Simulation summary

According to optB88-vdW, orthorhombic SnHfTi₂S₈ [C222] (remark: doubtful: the gap is so narrow that the bands may be inverted) has a hole effective mass (harmonic mean over directions) of 0.916 m₀.

According to GGA-PBEsol, monoclinic In₂YNa₃S₆ [C2/m] has a total (electronic + ionic) dielectric constant of 15.